Crystal, Space group, System, expt., Functional, Result
KClO₄, Cmcm, -, "KClO4 (orthorhombic, Pnma): density = 2.524 g/cm³ (284 K, printed as specific gravity)", r²SCAN, density 2.22 g/cm³; cohesive energy 2.97 eV/atom
BaSr(CO₃)₂, R3m, -, -, r2SCAN+rVV10, density 4.21 g/cm³; energy above competing phases 33 meV/atom; cohesive energy 6.14 eV/atom
manganese cobalt germanide (MnCo₃Ge₂), P3̄m1, -, -, r²SCAN, density 8.91 g/cm³; energy above competing phases 30 meV/atom; cohesive energy 4.38 eV/atom; states at Fermi level 0.28 per eV per atom
NaNpGeO₆, P312, -, -, r²SCAN, density 5.97 g/cm³; cohesive energy 5.06 eV/atom
lithium titanium fluoride (LiTiF₄), I4₁md, -, -, r2SCAN+rVV10, density 3.28 g/cm³; energy above competing phases 22 meV/atom; cohesive energy 5.19 eV/atom
NaSrRu4Ge4, F222, -, -, r²SCAN, density 6.64 g/cm³; energy above competing phases 29 meV/atom; cohesive energy 4.71 eV/atom; states at Fermi level 0.29 per eV per atom
L12 Pt₃Zn, -, -, -, r²SCAN, density 18.29 g/cm³; energy above competing phases -11 meV/atom; cohesive energy 4.99 eV/atom; states at Fermi level 0.91 per eV per atom
Zr6Co2Cu, I4/mcm, -, -, r²SCAN, density 7.28 g/cm³; energy above competing phases 45 meV/atom; cohesive energy 5.42 eV/atom; states at Fermi level 0.82 per eV per atom
SbAsTeS, P2₁/m, -, -, vdW-DF-cx, density 5.72 g/cm³; energy above competing phases 58 meV/atom; states at Fermi level 0.11 per eV per atom
LiPt₂Al intermetallic, Fm3̄m, -, -, GGA-PBE, density 12.94 g/cm³; energy above competing phases -111 meV/atom; cohesive energy 4.97 eV/atom; states at Fermi level 0.52 per eV per atom
iron nickel phosphide (FeNiP), P2₁/m, -, -, r²SCAN, density 7.14 g/cm³; energy above competing phases 13 meV/atom; cohesive energy 4.66 eV/atom; states at Fermi level 0.24 per eV per atom
cobalt manganese oxide (CoMn₂O₄), Cmcm, -, -, r2SCAN+U, density 5.67 g/cm³; energy above competing phases 124 meV/atom; states at Fermi level 0.13 per eV per atom
ZrTiSe2, P21/m, -, -, r²SCAN, density 6.42 g/cm³; energy above competing phases 56 meV/atom; cohesive energy 5.22 eV/atom; states at Fermi level 0.36 per eV per atom
YCu2BS4, Ama2, -, -, GGA-PBE, density 4.32 g/cm³; energy above competing phases 32 meV/atom; cohesive energy 4.56 eV/atom
Li₃Sc₂CuGa₂ intermetallic, I4̄2d, -, -, r²SCAN, density 4.29 g/cm³; energy above competing phases 49 meV/atom; states at Fermi level 0.20 per eV per atom
ZrTi₂ intermetallic, P6/mmm, -, -, r²SCAN, density 5.35 g/cm³; cohesive energy 4.98 eV/atom; states at Fermi level 0.93 per eV per atom
cobalt indium tin sulfide (Co₃InSnS₂), R3̄m, -, -, GGA-PBE, density 7.10 g/cm³; energy above competing phases 20 meV/atom; cohesive energy 4.15 eV/atom; states at Fermi level 0.213 per eV per atom
CeCu2In, Fm-3m, -, -, GGA-PBE, density 8.22 g/cm³; energy above competing phases 3 meV/atom; cohesive energy 3.68 eV/atom; states at Fermi level 1.26 per eV per atom
cesium copper gold fluoride (CsCu₂AuF₈), C2/m, -, -, r²SCAN, density 5.61 g/cm³; energy above competing phases 59 meV/atom; cohesive energy 3.42 eV/atom
GdGaAl intermetallic, P6₃/mmc, -, -, r²SCAN, density 6.43 g/cm³; energy above competing phases 31 meV/atom; cohesive energy 4.11 eV/atom; states at Fermi level 0.41 per eV per atom
sodium gallium aluminum oxide (Na₂Ga₂Al₂O₇), P1, no spin, -, r2SCAN+U, density 4.11 g/cm³
lithium calcium iodide (Li₂CaI₄), I4̄, -, -, r2SCAN+rVV10, density 3.44 g/cm³; energy above competing phases 104 meV/atom; cohesive energy 3.08 eV/atom
VO₂(OH), P2₁2₁2₁, -, -, r2SCAN+rVV10, density 3.10 g/cm³; energy above competing phases 4 meV/atom; cohesive energy 5.23 eV/atom
ZrTi₂N₃I₃, Pmmn, -, -, GGA-PBE, density 4.48 g/cm³; energy above competing phases 35 meV/atom; cohesive energy 5.29 eV/atom